DFT results

Task: estimate the r²SCAN result for Ga2CoV in Pnma, No. 62.
Answer: energy lowering from the most stable collinear to a non-collinear spin structure 0.0 meV per magnetic atom, frozen-geometry noncollinear (NCL) energy gain 0.0 meV per magnetic atom, energy gain of noncoplanar order over the lowest coplanar or collinear state 0.0 meV per magnetic atom, energy lowering from the trial's own spin structure to the most stable one found, whether collinear or non-collinear 0.0 meV per magnetic atom, net magnetisation per magnetic atom with non-collinear spins allowed 0.00 μB and magnetisation with non-collinear order allowed 0.00 T

Task: estimate the r²SCAN+U result for VO in P6_3/mmc, No. 194.
Answer: energy lowering from the most stable collinear to a non-collinear spin structure 0.0 meV per magnetic atom, frozen-geometry noncollinear (NCL) energy gain 25.5 meV per magnetic atom, energy gain of noncoplanar order over the lowest coplanar or collinear state 0.0 meV per magnetic atom, energy lowering from the trial's own spin structure to the most stable one found, whether collinear or non-collinear 0.0 meV per magnetic atom, net magnetisation per magnetic atom with non-collinear spins allowed 0.00 μB and magnetisation with non-collinear order allowed 0.00 T

Task: estimate the r²SCAN result for CoReTb in Imma, No. 74.
Answer: energy lowering from the most stable collinear to a non-collinear spin structure 0.0 meV per magnetic atom, frozen-geometry noncollinear (NCL) energy gain 0.0 meV per magnetic atom, energy gain of noncoplanar order over the lowest coplanar or collinear state 0.0 meV per magnetic atom, energy lowering from the trial's own spin structure to the most stable one found, whether collinear or non-collinear 0.0 meV per magnetic atom and E_FM − E_min (minimum over collinear and non-collinear orders) 12 meV per magnetic atom

Task: estimate the r²SCAN result for D019 Mn3Ge.
Answer: energy lowering from the most stable collinear to a non-collinear spin structure 113.2 meV per magnetic atom, frozen-geometry noncollinear (NCL) energy gain 117.4 meV per magnetic atom, energy gain of noncoplanar order over the lowest coplanar or collinear state 0.0 meV per magnetic atom, energy lowering from the trial's own spin structure to the most stable one found, whether collinear or non-collinear 113.2 meV per magnetic atom, angle between the closest noncollinear magnetic moments 120 deg and net magnetisation per magnetic atom with non-collinear spins allowed 0.00 μB

Task: estimate the r²SCAN+U result for beta-MnO2.
Answer: energy lowering from the most stable collinear to a non-collinear spin structure 1.1 meV per magnetic atom, frozen-geometry noncollinear (NCL) energy gain 1.1 meV per magnetic atom, energy gain of noncoplanar order over the lowest coplanar or collinear state 0.0 meV per magnetic atom, energy lowering from the trial's own spin structure to the most stable one found, whether collinear or non-collinear 1.1 meV per magnetic atom, angle between the closest noncollinear magnetic moments 72 deg and net magnetisation per magnetic atom with non-collinear spins allowed 0.00 μB